DFT results

With r2SCAN+rVV10, we obtain for PbSn2Te2Se (C2, No. 5) (remark: doubtful: it includes the strain energy of another functional's geometry) an enthalpy of formation of -0.40 eV atom⁻¹.
With DFT (r2SCAN), we obtain for GaB2 (P6/mmm) (on the lattice of AlB2) a calculated band gap of 0.00 eV.
Calculations on TiRhAl2 (P-6m2, No. 187) (fixed TiAgAl2 cell) with DFT (r2SCAN) yield a DOS within ~0.2 eV of EF of 0.799 states/eV per atom and an average electron speed at the Fermi level of 3.155 10⁵ m/s.
With HSE12s+SOC, we obtain for Ge8SSe3Te4 (R-3m) a calculated band gap of 0.32 eV.
Calculations on Al3P2As (Pmn21, No. 31) with DFT (PBEsol) (remark: doubtful) yield a static k value of 10.9.
With rVV10, we obtain for Sc2CF2 (R-3m, No. 166) ((0001) in-plane biaxial strain of +1.5%) a lowest optical phonon frequency at Γ (imaginary shown as negative) of 161.8 cm⁻¹.
Calculations on Ru2CuNi (P4mm) with DFT (PBEsol) yield a lowest optical phonon frequency at Γ (imaginary shown as negative) of 145.4 cm⁻¹, a 300 K lattice-scattering resistivity in the basal plane of 13.87 micro-ohm cm, a c-axis electron-phonon resistivity at room temperature of 20.03 micro-ohm cm, an electron-phonon coupling constant λ of 0.476 and an electron mean free path λ (300 K) of 4.460 nm.
With SCAN, we obtain for luzonite-type InGa3As4 a calculated band gap of 0.41 eV. When In0.25Ga0.75As (alloy, F-43m) is measured, the band gap is 1.18 eV (film, strained on GaAs, optical measurement).
With PET-OMat-S (machine-learned potential), we obtain for CuNi2AuN (P4/mmm, No. 123) (remark: without LO-TO splitting) a top zone-centre optical mode of 540 cm⁻¹.
With DFT (PBEsol), we obtain for Ca3AgMg2 (P4/mmm) an average volume per atom of 28.0 A^3/atom.
Calculations on Ta2Nb3W (Cmmm) with PET-OMAD-S (machine-learned potential) yield an average volume per atom of 17.2 A^3/atom.
Calculations on Ta3Mo3Pt2 (R32, No. 155) with OFR2 yield an enthalpy of formation of -0.31 eV atom⁻¹.
Calculations on MgRhPtAl (F-43m, No. 216) with DFT (PBEsol) yield a DOS within ~0.2 eV of EF of 0.469 states/eV per atom, an average electron speed at the Fermi level of 4.649 10⁵ m/s, a Voigt–Reuss–Hill shear modulus of 56.58 GPa, a Young's modulus (Voigt–Reuss–Hill average) of 153.1 GPa, a second-order elastic constant C11 of 204.2 GPa and a second-order elastic constant C12 of 157.2 GPa.
With HISS, we obtain for As2Se3 (arsenic(III) selenide) (C2/m, No. 12) (uniaxially strained by -1.5% along [100]) a calculated band gap of 1.20 eV. Experimentally, unstrained As2Se3 (amorphous) has an optical gap of 1.7 eV (optical absorption edge).
With GW (G0W0@HSE06), we obtain for Te2Se (R3m) (+2.4% biaxial strain in the (0001) plane, other dimensions held) a calculated minimum vertical band gap of 0.947 eV.
With DFT (LDA), we obtain for GaNbO4 (gallium niobate) (I-4, No. 82) (uniaxially strained by -1% along [110]) a strain energy of 0.293 meV atom⁻¹ and a uniaxial stress (+ tensile, − compressive) of -0.284 GPa.
Calculations on Hf4Au4In3Ga (P-43m, No. 215) with MACE-MPA-0 (machine-learned potential) yield a bulk elastic modulus of 103 GPa.
With PET-MAD-S 1.6 (machine-learned potential), we obtain for HgZnSSe (R3m) an average volume per atom of 24.4 A^3/atom.
With hybrid DFT (HSE06), we obtain for Lu6CoO12 (R-3, No. 148) a magnetic moment per atom of 0.16 Bohr magnetons per atom.
Calculations on K2AuH5 (I4mm, No. 107) with DFT (r2SCAN) yield an enthalpy of formation of -0.22 eV atom⁻¹.
With HSE12, we obtain for In3Ga3SeS2Te3 (P1) a calculated minimum vertical band gap of 1.686 eV.
Calculations on Cd4SSe2Te (P-4m2, No. 115) (at 2 GPa) with hybrid DFT (HSE06) yield a calculated band gap of 1.44 eV.
Calculations on Ni2B (dinickel boride) (I4/mcm, No. 140) with DFT (r2SCAN) yield a DOS within ~0.2 eV of EF of 0.579 states/eV per atom.
Calculations on Ga4NAs2P (R3m) with DFT (r2SCAN) yield a crystallographic density Dx of 5.126 g/cc, an avg. NN distance rNN of 2.238 angstrom, a lattice parameter a of 3.786 angstrom, a lattice parameter c of 37.09 angstrom and an average first-shell bond length around the Ga site of 2.308 angstrom.